Calculated properties

| Compound | Symmetry | Case | Functional | Result | lab value |
|---|---|---|---|---|---|
| Ag₈SF₆ | R3̄ | under biaxial strain of +0.5% in the (101̄0) plane | DFT-HSE06 | calculated energy band gap 1.1 eV | - |
| AgScSe₂ | R3̄m | - | DFT-HSE06 | cell length a 3.967 Å; c-axis lattice parameter 23.51 Å; theoretical density 4.833 g cm⁻³; mean nearest-neighbor separation 2.532 Å; mean Sc–neighbor distance (6 nearest neighbors) 2.708 Å | AgScSe2 (orthorhombic, AgErSe2 type, P212121): density = 5.33 g/cm³ (X-ray density) |